First-principles data

NiGdSi (I4_1md) | HSE06 | heat of formation: -0.77 eV per atom
LuOH (F-43m) | PBEsol+D3(BJ) | reciprocal of the direction-averaged inverse hole effective mass: 1.632 mₑ | shear modulus (VRH average): 84.30 GPa | Young's modulus (Voigt–Reuss–Hill average): 213.3 GPa | elastic modulus C11: 276.7 GPa | elastic modulus C12: 88.77 GPa
Na2CsAs (Fm-3m) | HSEsol | calculated direct band gap: 1.271 eV | reciprocal of the direction-averaged inverse hole effective mass: 0.264 mₑ
SnSiO4 (P312), +1.5% (0001) biaxial strain | PBEsol | electron effective mass m*: 0.59 mₑ
Al5NiRu4 (C2/m), under uniaxial strain of +1.5% in the [010] direction | r²SCAN+rVV10 | density of electronic states g(E) within roughly 0.2 eV on either side of the Fermi level: 0.437 states/eV per atom | strain energy per atom: 2.856 meV atom⁻¹ | uniaxial stress (+ tensile, − compressive): 4.723 GPa
FeNi3 (Pmmn), -2% (001) biaxial strain | PBEsol | magnetic moment: 1.12 μ_B/atom; vs observed: unstrained Fe0.25Ni0.75 (Pm-3m): saturation moment per atom 1.22 μB (single crystal, 300 K, atomically ordered, volume magnetization)
AlInCl6 (C2), under uniaxial strain of +1% in the [100] direction | HSE06+D3 | calculated direct band gap: 5.393 eV | median energy of optical transitions: 11.00 eV | strain energy per atom: 0.300 meV atom⁻¹ | uniaxial stress (+ tensile, − compressive): 0.449 GPa
Ni2GeSi (P4/nmm), +3% biaxial strain parallel to (001), zero out-of-plane strain | LDA (remark: doubtful) | density of electronic states g(E) within roughly 0.2 eV on either side of the Fermi level: 0.330 states/eV per atom